{"formula": "amorphous indium-zinc oxide (1:5 In:Zn)", "case": "Zn atom (bonded to 5 O; to 4 O without the defect; 3.63 Å from the defect) at an O vacancy (charge +2; the missing O was bonded to 4 Zn; nearest metals Zn at 2.1 Å, Zn at 2.4 Å, Zn at 2.5 Å, Zn at 3.1 Å and Zn at 3.2 Å)", "xc": "HSE06 on r2SCAN geometries", "remark": "such values missed their lab check; a learned potential made the glass; includes a lasting rearrangement of the glass", "⁶⁷Zn NQCC (C_Q) [MHz]": 19.1}
{"formula": "hydrogen-passivated silicon (110) surface outside the reaction site", "case": "reaction CH3* + H* → CH4(g) (recombinative desorption) at two top atoms that face each other across a trough (Si-CH3 and Si-H), 1.25 nm² supercell", "xc": "HSE06-D3(BJ)//r2SCAN+rVV10", "remark": "r2SCAN+rVV10 missed its lab check on barriers", "activation barrier from the start of the path [eV]": 2.97, "reverse barrier from the adsorbed products [eV]": 1.05}
{"formula": "reaction Ir(acac)(CO)2* → Ir(CH3C(O)CHC(CH2)O)(CO)2* + H* on Ir(100)", "case": "acac: acetylacetonate", "xc": "rev-vdW-DF2", "remark": "this method missed its lab check; it probably has a faster way to split", "reaction barrier measured from the adsorbed reactant [eV]": 0.59, "transition-state energy referenced to the vapour-phase reactant [eV]": -2.88}
{"formula": "gaseous YCp2(SH)⁻", "case": "doublet, anion of: bis(cyclopentadienyl)(sulfanyl)yttrium", "xc": "ωB97X-D3(BJ)", "zero-point energy EZP [eV]": 4.793}
{"formula": "missing oxygen atom near the interface of o-HfO₂(100) on a-SiO₂", "case": "d = 0.3 Å from interface 1 into the orthorhombic HfO₂ layer, nearest neighbours 2 Hf, 1 Si", "xc": "r2SCAN", "remark": "one site in one model; the same calculation in HSE06 missed its lab check", "Fermi energy, from the orthorhombic HfO₂ VBM, at which charge states +2 and 0 are equally stable [eV]": 2.94, "Fermi energy, from the orthorhombic HfO₂ VBM, at which charge states 0 and -1 are equally stable [eV]": 4.18, "Fermi energy, from the orthorhombic HfO₂ VBM, at which charge states -1 and -2 are equally stable [eV]": 4.34}
{"formula": "clean β-Si₃N₄(101̄0) surface", "case": "Si atom (in C3H9Si; bonded to 3 C, and to N of the surface) of reacted SiMe3Cl (split into C3H9Si (on N) and Cl (on Si)), adsorbate coverage of 0.76 per nm²", "xc": "r2SCAN ΔSCF on r2SCAN+rVV10 geometries", "remark": "its lab check passed, but had no case like this; other products may be lower", "Si 2p3/2 BE (vs. E_vac of the adsorbate-free surface, one-point calibration to experiment) [eV]": 105.98, "ΔEB(Si 2p3/2) relative to the substrate line [eV]": -1.41, "initial-state component of the Si 2p3/2 binding energy shift with respect to the substrate line [eV]": -1.65, "final-state contribution to the Si 2p3/2 core-level shift relative to the substrate peak [eV]": 0.24}
{"formula": "ordered Hf₀.₅Zr₀.₅O₂", "sg": "Pc", "case": "tantalum substitutional on hafnium, polar orthorhombic phase, Hf and Zr in alternate (001) planes, charge -1, spin 1, about C1 symmetry, nucleus: O with 2 Zr at 2.03 to 2.17 Å and 1 Hf at 2.10 Å, 3.57 Å from the atom with the most spin", "xc": "HSE06", "atomic p spin population ρp (PAW sphere) [electrons]": 0.008}
{"formula": "gas-phase conversion of TaBr₅ to Ta(SiCl₃)Br₄ via silylation by Si₂Cl₆ with release of SiBrCl₃", "xc": "ωB97X-D3(BJ)", "entropy of the singlet transition state relative to the separated reactants at 298 K and 1 bar [J/(mol K)]": -201.4, "ΔE_ZPE (singlet TS minus separated reactants) [kJ/mol]": 1.3}